DFT results

optB86b-vdW gives a tantalum-on-calcium substitution (Ta_{Ca}) in Al3 Ca2 Rh1 (No. 166) (site fraction 1/8) an average DOS within approximately ±0.4 eV of the Fermi level of 0.574 states/eV per atom. r²SCAN+SOC predicts that a (110)-oriented Sc1 Zn2 Zr1 surface (No. 225) (11.6 Å thin film) has a work function of 4.0 eV. PET-OMat-S (machine-learned potential) predicts that a neutral Mg interstitial in Ba2Mg3Al (R-3m) (24-atom cell, from the pure elements) has a ΔEf of 0.5 eV. DFT (PBEsol) predicts that a gallium-on-titanium substitution (Ga_{Ti}) (site 1 of 2) in Ge1 O4 Ti1 (No. 47) (site fraction 1/8) has a theoretical max. energy gap near EF of 1.421 eV and a theoretical energy gap between occupied and unoccupied states of 0.000 eV. vdW-DF-cx gives a neutral silicon-on-cobalt antisite (Si_{Co}) in Co4 Hf2 Si4 Zr1 (No. 71) (periodic cell with 33 atoms) an average DOS within approximately ±0.4 eV of the Fermi level of 0.563 states/eV per atom. HSE06 hybrid DFT predicts that a (101)-oriented Ru2 Ti3 surface (No. 123) (11.9 Å thin film) has a theoretical bandgap of 0.0 eV. DFT (PBEsol) gives Rb1 S2 Tb1 (No. 166) a magnetic moment per atom of 1.5 μB/atom. r²SCAN+rVV10 gives MgPd3P (P-1) an average DOS within approximately ±0.4 eV of the Fermi level of 0.393 states/eV per atom. r2SCAN meta-GGA predicts that Ir1 Mg3 Pt2 Y3 (No. 189) has an atomic volume of 21 Å³ per atom. DFT (PBEsol) predicts that a (010)-oriented Fe3 Mn2 Pd1 surface (No. 12) (7.0 Å thin film) (remark: doubtful) has an average DOS within approximately ±0.2 eV of the Fermi level of 1.353 states/eV per atom, a spin polarization near EF of -13.85 % and a maximum local spin moment of 3.367 Bohr magnetons. r²SCAN+D3(BJ) predicts that As1 In3 P2 (No. 5) has an atomic volume of 26 Å³ per atom. r2SCAN meta-GGA predicts that a (100)-oriented Ca1 Ga1 Ge1 Rh2 surface (No. 107) (8.3 Å thin film) has an average nearest-neighbor distance of 2.550 Å, a vertical distance between the film's topmost and bottommost nuclei of 6.582 Å and a shortest nearest-neighbor distance of 2.377 Å.